DFT results

At the HSE06-D3(BJ) on r²SCAN+rVV10 geometries level, a bilayer of α-In2Se3 (fourfold side down) in AbBcA CbBaC stacking (sites labeled bottom to top, uppercase for anions and lowercase for cations) (remark: not checked against measurements; a layer's own planes slip at some shifts, so it may keep its form only by symmetry; sensitive to the layer spacing, which this method didn't relax) shows an energy relative to AbBcA BaAcB stacking of -0.98 meV per unit cell. At the optB86b-vdW level, a bilayer of α-In2Se3-type In2S3 (fourfold side down) in AbBcA CbBaC stacking (sites lettered from the bottom, anions in capitals) (remark: not checked against measurements; rough, as the gap is nearly or fully closed; a layer's own planes slip at some shifts, so it may keep its form only by symmetry; sensitive to the choice of valence shells) shows an energy relative to AbBcA BaAcB stacking of 0.34 meV per unit cell and a d_int (distance between the layers' facing atomic planes) of 2.912 Å. According to r²SCAN+rVV10, a bilayer of α-In2Se3-type Ga2Se3 (fourfold side down) with its upper layer shifted 5/12 of the cell's long diagonal from AbBcA AcCbA stacking (sites lettered from the bottom, anions in capitals, AbBcA BaAcB is at 1/3) (remark: not checked against measurements) has an energy relative to AbBcA BaAcB stacking of 8.24 meV per unit cell, a d_int (distance between the layers' facing atomic planes) of 3.311 Å and a potential step (top vacuum minus bottom vacuum) of -2472.1 mV.